MgPbSnSe3 (P3m1); PET-OMAD-S (machine-learned potential); elastic constant C$_{44}$: 38.27 GPa; Poisson's ratio ν$_{H}$ in the Hill approximation: 0.294; polycrystalline longitudinal sound velocity: 3.649 km/s; transverse wave speed c$_{T}$ in a polycrystalline solid: 1.972 km/s; Θ$_{D}$ (elastic): 223.9 K
Li2MgIn (Fm-3m); DFT (LDA); elastic constant C$_{44}$: 47.53 GPa; Poisson's ratio ν$_{H}$ in the Hill approximation: 0.217
TaZr$_{2}$C$_{2}$N (P3m1); PET-OMAD-S (machine-learned potential); elastic constant C$_{44}$: 179.9 GPa; Poisson's ratio ν$_{H}$ in the Hill approximation: 0.243; polycrystalline longitudinal sound velocity: 6.884 km/s; transverse wave speed c$_{T}$ in a polycrystalline solid: 4.013 km/s; Θ$_{D}$ (elastic): 581.7 K
MgZnSe$_{2}$ (P3m1); PET-MAD-S 1.6+D3(BJ) (machine-learned potential); elastic constant C$_{44}$: 17.29 GPa; Poisson's ratio ν$_{H}$ in the Hill approximation: 0.328; polycrystalline longitudinal sound velocity: 4.415 km/s; transverse wave speed c$_{T}$ in a polycrystalline solid: 2.236 km/s; Θ$_{D}$ (elastic): 258.3 K
HfSiC$_{2}$ (P-4m2), ε$_{biax}$ = +2% in the (001) plane; DFT-PBEsol; elastic constant C$_{44}$: 32.90 GPa; strain energy: 7.733 meV atom⁻¹; avg. in-plane stress (+ = tension): 4.684 GPa; Poisson's ratio ν$_{H}$ in the Hill approximation: 0.370; polycrystalline longitudinal sound velocity: 5.540 km/s; transverse wave speed c$_{T}$ in a polycrystalline solid: 2.516 km/s
CsCl-type YTl; DFT-PBEsol; elastic constant C$_{44}$: 36.40 GPa; Poisson's ratio ν$_{H}$ in the Hill approximation: 0.355
NbZr$_{2}$CN$_{2}$ (I4mm); MACE-MPA-0 (machine-learned potential); elastic constant C$_{44}$: 99.56 GPa; Poisson's ratio ν$_{H}$ in the Hill approximation: 0.282; polycrystalline longitudinal sound velocity: 7.832 km/s; transverse wave speed c$_{T}$ in a polycrystalline solid: 4.317 km/s; Θ$_{D}$ (elastic): 624.3 K
PbSnSe2 (R-3m); DFT-PBEsol; elastic constant C$_{44}$: 50.02 GPa; Poisson's ratio ν$_{H}$ in the Hill approximation: 0.258; polycrystalline longitudinal sound velocity: 3.631 km/s; transverse wave speed c$_{T}$ in a polycrystalline solid: 2.074 km/s; Θ$_{D}$ (elastic): 227.7 K
ScRu (Pm-3m), lattice parameters set to TiRu values; DFT-r2SCAN; elastic constant C$_{44}$: 68.99 GPa; polarization-averaged intraband plasma energy: 8.268 eV; (ρλ)_avg over directions: 6.207 10⁻¹⁶ Ω m²; Poisson's ratio ν$_{H}$ in the Hill approximation: 0.346; polycrystalline longitudinal sound velocity: 6.478 km/s; transverse wave speed c$_{T}$ in a polycrystalline solid: 3.142 km/s
CaCAs$_{2}$ (R-3m); PET-OMat-S (machine-learned potential); elastic constant C$_{44}$: 2.53 GPa; Poisson's ratio ν$_{H}$ in the Hill approximation: 0.416; polycrystalline longitudinal sound velocity: 3.474 km/s; transverse wave speed c$_{T}$ in a polycrystalline solid: 1.318 km/s; Θ$_{D}$ (elastic): 141.8 K
HfTi$_{2}$C$_{3}$ (P-3m1); PET-OMat-S (machine-learned potential); elastic constant C$_{44}$: 169.7 GPa; Poisson's ratio ν$_{H}$ in the Hill approximation: 0.228; polycrystalline longitudinal sound velocity: 7.675 km/s; transverse wave speed c$_{T}$ in a polycrystalline solid: 4.558 km/s; Θ$_{D}$ (elastic): 675.5 K
2H-CuAlO$_{2}$ (P6$_{3}$/mmc); PET-OMAD-S (machine-learned potential); elastic constant C$_{44}$: 33.36 GPa; Poisson's ratio ν$_{H}$ in the Hill approximation: 0.313; polycrystalline longitudinal sound velocity: 7.415 km/s; transverse wave speed c$_{T}$ in a polycrystalline solid: 3.865 km/s; Θ$_{D}$ (elastic): 599.3 K